Calculated properties

[r2SCAN+U] tetragonal LiGdCu2F8 (lithium gadolinium copper fluoride) in I422: zz component of the Li electric-field-gradient tensor in its principal axis system = 0.013 ×10²¹ V/m², asymmetry parameter of the electric field gradient at Li = 0.00, abs(CQ) for Li = 0.013 MHz, highest nuclear quadrupole resonance frequency of lithium = 0.006 MHz, zz component of the Gd electric-field-gradient tensor in its principal axis system = 9.33 ×10²¹ V/m², asymmetry parameter of the electric field gradient at Gd = 0.00